Simulation summary

Q: What does LAK on r2SCAN+rVV10 geometries give for 2H-MoTe2 (P63/mmc) with N on 6.25% of the Te sites (1.6×10²¹ cm⁻³) (bulk layered crystal, periodic array of neutral dopants, at the undoped r2SCAN+rVV10 lattice, no spin-orbit coupling) (remark: not checked against measurements)?
A: The doping-induced shift of the lowest level of the split conduction band edge is 0.145 eV, the Bloch spectral weight of the lowest-lying level of the split CB edge is 59 %, the dopant-induced shift of the second-lowest CBM sublevel is 0.332 eV and the spectral weight carried by the second-lowest level arising from the conduction-band-edge splitting is 8 %.

Q: What does CCSD(T)//ωB97X-D3(BJ) give for the homogeneous gas-phase protolytic reaction between GeCl4 and (CH3)2NNH2 producing GeCl3NHN(CH3)2 and HCl?
A: The heat of reaction ΔH at 298 K is 23.4 kJ mol⁻¹.